Calculated properties

* V(110) [Im-3m]/ZrO<sub>2</sub>(110) [Pca2<sub>1</sub>] contact: r²SCAN+rVV10 with HSE06 band edges (remark: this method failed a lab check: a barrier's change between two metals on one substrate) electron barrier 1.05 eV, hole barrier 4.45 eV